First-principles data

PET-OMat-S (machine-learned potential) gives VScPb2O6 (P4/mmm) a c44 of 25.58 GPa.